Simulation summary

- reaction Ru(dmbd)* → Ru(CH3C(CH)C(CH2)CH3)* + H* on Ru(10-15), dmbd: 2,3-dimethylbutadiene: optB88-vdW//rev-vdW-DF2 (remark: the same calculation in rev-vdW-DF2 missed its lab check) activation barrier relative to the adsorbed reactant 0.76 eV
- CH3OH* dissociation to CH3O* and H* on the Mo(110) surface at a Cp precoverage of 2.3 nm⁻², 1.75 nm² surface supercell: optB88-vdW//rev-vdW-DF2 (remark: the same calculation in rev-vdW-DF2 missed its lab check on clean surfaces' barriers; the barrier may be too high, as the path starts above the reactants' lowest state) activation barrier relative to the adsorbed reactant 0.47 eV, reverse reaction barrier with respect to separately adsorbed products 1.99 eV
- elementary step cyclo[CCH(O)CH2CH2CCHCH2CH2]* → cyclo[CCH(O)CH2CH2CCHCH2CH]* + H* on the Rh(211) surface: optB88-vdW//rev-vdW-DF2 (remark: the same calculation in rev-vdW-DF2 missed its lab check) activation barrier relative to the adsorbed reactant 0.31 eV